First-principles data

Q: What does HSE06 give for Au₂SiSb (R3̄m)?
A: The density of states N(E) averaged over approximately EF ± 0.2 eV is 0.340 states/eV per atom and the mean carrier speed at the Fermi energy is 12.21 10⁵ m/s.